With r²SCAN, we obtain for monoclinic (P21/c) HfO2 with Y on 6.25% of the cation sites and H on 3.12% of the anion sites (stress-free, one quasi-random Hf30Y2O62H2 cell) a mean strain-clamped static permittivity, electronic plus ionic of 17.3, a smallest eigenvalue of the static εr tensor at zero strain change of 14.5, an intermediate principal static dielectric constant at constant strain of 17.9 and an ε_max^S (static, largest principal value) of 19.4.
With r2SCAN+rVV10, we obtain for strontium and molybdenum co-doped HfO₂, monoclinic P21/c polymorph, 3.12% and 3.12% of cation sites respectively (stress-free, one quasi-random Hf30SrMoO64 cell) a mean strain-clamped static permittivity, electronic plus ionic of 18.4, a smallest eigenvalue of the static εr tensor at zero strain change of 14.8, an intermediate principal static dielectric constant at constant strain of 19.3 and an ε_max^S (static, largest principal value) of 20.9.
Calculations on holmium-doped tetragonal Hf₀.₅Zr₀.₅O₂ (space group P42/nmc) with Ho on 12.5% of its cation sites and compensating vacancies on 3.12% of its O sites (stress-free, one quasi-random Hf14Zr14Ho4O62 cell) with HSE06 (remark: the same calculation in r2SCAN+rVV10 missed its lab check; the tetragonal cell is distorted, and is tetragonal only on average) yield a mean strain-clamped static permittivity, electronic plus ionic of 33.6, a smallest eigenvalue of the static εr tensor at zero strain change of 24.0, an intermediate principal static dielectric constant at constant strain of 34.0 and an ε_max^S (static, largest principal value) of 42.7.
With PBEsol, we obtain for tetragonal (P42/nmc) Hf₀.₅Zr₀.₅O₂ co-doped with 6.25 at.% Ba and 6.25 at.% W (cation basis) (stress-free, one quasi-random Hf14Zr14Ba2W2O64 cell) (remark: the same calculation in r2SCAN+rVV10 missed its lab check; the tetragonal cell is distorted, and is tetragonal only on average) a mean strain-clamped static permittivity, electronic plus ionic of 40.5, a smallest eigenvalue of the static εr tensor at zero strain change of 26.0, an intermediate principal static dielectric constant at constant strain of 40.5 and an ε_max^S (static, largest principal value) of 54.9.
Calculations on P-doped anatase TiO₂ (4 P on Ti sites and 1 Ti vacancy per 16 formula units) (lowest arrangement found, stress-free, space group P1, the ideal anatase cell's axes a ≤ b, single domain at 0 K and fixed strain) with LDA (remark: the same calculation in r2SCAN+rVV10 missed its lab check) yield a directionally averaged static relative permittivity εr of 20.9, a static dielectric constant ε0 in the a direction of 26.8, a static dielectric constant along b of 21.2 and a static permittivity parallel to the c axis of 14.7.
With r²SCAN, we obtain for monoclinic (P21/c) Hf0.5Zr0.5O2 with La on 12.5% of the cation sites, Ti on 6.25% of the cation sites and compensating vacancies on 3.12% of the O sites (stress-free, one quasi-random Hf13Zr13La4Ti2O62 cell) a mean strain-clamped static permittivity, electronic plus ionic of 22.4, a smallest eigenvalue of the static εr tensor at zero strain change of 18.3, an intermediate principal static dielectric constant at constant strain of 23.9 and an ε_max^S (static, largest principal value) of 24.9.
Calculations on P21/c Hf₀.₇₅Zr₀.₂₅O₂ with 6.25% of the cations replaced by Gd, charge-balanced by O vacancies at 1.56% site concentration (stress-free, one quasi-random Hf23Zr7Gd2O63 cell) with LDA yield a mean strain-clamped static permittivity, electronic plus ionic of 17.7, a smallest eigenvalue of the static εr tensor at zero strain change of 14.8, an intermediate principal static dielectric constant at constant strain of 18.2 and an ε_max^S (static, largest principal value) of 19.9.
With r2SCAN+rVV10, we obtain for monoclinic (P21/c) Hf0.5Zr0.5O2 with Si on 3.12% of the cation sites and Ce on 3.12% of the cation sites (stress-free, one quasi-random Hf15Zr15SiCeO64 cell) a mean strain-clamped static permittivity, electronic plus ionic of 18.5, a smallest eigenvalue of the static εr tensor at zero strain change of 15.6, an intermediate principal static dielectric constant at constant strain of 18.8 and an ε_max^S (static, largest principal value) of 21.0.
With r2SCAN+rVV10, we obtain for Mg/W co-substituted Pca2₁ HfO₂ (Mg on 3.12% of cation sites, W on 3.12% of cation sites) (stress-free, one quasi-random Hf30MgWO64 cell) a mean strain-clamped static permittivity, electronic plus ionic of 21.6, a static dielectric constant along the long a axis at fixed strain of 19.3, an ε22(0), electronic plus ionic, at fixed strain of 23.3 and a static dielectric constant along the polar c axis at fixed strain of 22.4.